Calculated properties

We ran r²SCAN on the FeCoPt₂(111) surface (space group P4/mmm, tetragonal) and found that its vacuum work function is 4.95 eV.
When the (31-2) surface of MgHf4N5 (space group C2/m) is calculated with r²SCAN, the vacuum work function is 1.94 eV.